Simulation summary

crystal	symmetry	theory	remark	ΔE_f [eV/atom]
ordered In0.5Ga0.5AlS3	R3	PBE	doubtful: it includes the strain energy of another functional's geometry	-0.76